Calculated properties

At the r2SCAN meta-GGA level, Pd1 Pt1 [Pmmn, #59] shows a theoretical VBM–CBM gap of 0.00 eV.
According to HSE06 hybrid DFT, Br8 Cr1 Na5 [Cmmm, #65] has a theoretical VBM–CBM gap of 3.32 eV.
At the HSE06 hybrid DFT level, SrLu2O4 (strontium lutetium oxide) [Cmcm, #63] shows a theoretical VBM–CBM gap of 4.70 eV.
According to HSE06 hybrid DFT, Ba6 Mo3 O14 [P3, #143] has a theoretical VBM–CBM gap of 1.38 eV.
At the HSE06 hybrid DFT level, KBa2PaS5 [Immm] shows a theoretical VBM–CBM gap of 2.47 eV.
According to HSE06 hybrid DFT, C16H12BrClO2S [P-1, #2] has a theoretical VBM–CBM gap of 4.14 eV.
According to HSE06 hybrid DFT, Fe4 Ni1 Pt4 [I4/mmm, #139] has a theoretical VBM–CBM gap of 0.00 eV.
At the HSE06 hybrid DFT level, K2Na3TlCl6 [C2/m] shows a theoretical VBM–CBM gap of 4.62 eV.
According to r²SCAN+U, NiCoP4O12 (nickel cobalt cyclotetraphosphate) [C2/c, #15] has a theoretical VBM–CBM gap of 3.92 eV.
According to r2SCAN meta-GGA, Al1 Ge1 Sr1 Zn2 [Imm2, #44] has a theoretical VBM–CBM gap of 0.00 eV.
According to r2SCAN meta-GGA, Ga1 Sc1 [Cmmm, #65] has a theoretical VBM–CBM gap of 0.00 eV.
According to r2SCAN meta-GGA, Ca2Au3As [Fmmm] has a theoretical VBM–CBM gap of 0.00 eV.